{"compound": "ZrHf4S6Se4", "space_group": "P3m1", "system": "Zr(Hf)⁰ center (site 2 of 4), cell size N_atoms = 45", "method": "RS-DDH", "theoretical maximum bandgap in the neighbourhood of the Fermi energy [eV]": 1.361, "theoretical ε(lowest unoccupied) − ε(highest occupied) [eV]": 1.361}
{"compound": "BaZnGa", "space_group": "P63/mmc", "method": "rev-vdW-DF2", "density of states within about 0.2 eV of the Fermi energy [states/eV per atom]": 0.830}
{"compound": "Ni2Ti2GeSi (010) surface", "space_group": "Pmc2_1", "system": "7.0 Å thin film", "method": "HISS", "theoretical E_gap [eV]": 0.00}
{"compound": "MoTaO4 (100) surface", "space_group": "Cmmm", "system": "10.4 Å thin film", "method": "DFT-HSE06", "remark": "doubtful: it includes the strain energy of another functional's geometry", "surface formation energy [J m⁻²]": 0.78}
{"compound": "Pt5Cr", "space_group": "P4/mmm", "method": "DFT-r2SCAN", "remark": "doubtful: the cells may differ in a second way, such as a distortion that only some of them made, so their differences needn't come from the stated change", "net magnetic moment μ [Bohr magnetons per atom]": 0.39}
{"compound": "GaSe2", "system": "I substituting for Se (2-fold site) in a sheet, 1 in 48", "method": "vdW-DF", "ionization energy [eV]": 4.62}
{"compound": "Zn3Sb2O6", "space_group": "P2_1/c", "method": "DFT-PBEsol", "remark": "doubtful", "hole effective mass mh* harmonically averaged over directions [m₀]": 3.071}
{"compound": "Cu4Al", "space_group": "P-3m1", "system": "(10-11) surface, 9.0 Å film", "method": "DFT-r2SCAN", "work function [eV]": 4.48}
{"compound": "Co5Al", "space_group": "P-62m", "method": "TM", "net magnetic moment μ [Bohr magnetons per atom]": 1.23}
{"compound": "Ga7N2P2As3", "space_group": "P1", "system": "S substituting for N (site 2 of 2), 1 in 4", "method": "TASK", "theoretical maximum bandgap in the neighbourhood of the Fermi energy [eV]": 1.081, "theoretical ε(lowest unoccupied) − ε(highest occupied) [eV]": 0.000}
{"compound": "ZnNiPd2Sc4", "space_group": "R-3m", "system": "Cd(Zn) center, substitution level 1/4", "method": "DFT-PBEsol", "substitution energy [eV]": 0.28}
{"compound": "NbHfCN (11-20) surface", "space_group": "P3m1", "system": "7.8 Å thin film", "method": "DFT (LDA)", "work function [eV]": 3.66}
{"compound": "FeV2S4", "space_group": "Pm", "method": "DFT-PBEsol", "E_f [eV/atom]": -0.92}
{"compound": "CoPt8", "space_group": "I4/mmm", "system": "(110) surface, 5.8 Å film", "method": "EAM (force field)", "surface formation energy [J m⁻²]": 2.26}
{"compound": "In2SeS", "space_group": "P3m1", "system": "As(Se) center (site 2 of 3), substitution level 1/9", "method": "B1WC", "remark": "doubtful", "theoretical maximum bandgap in the neighbourhood of the Fermi energy [eV]": 0.371, "theoretical ε(lowest unoccupied) − ε(highest occupied) [eV]": 0.371}
{"compound": "Nb3Ta2C4", "space_group": "C2/m", "system": "Nb(Ta)⁰ center, relative to the pure elements, supercell of 27 atoms", "method": "PET-OMat-S (machine-learned potential)", "defect formation energy [eV]": 0.12}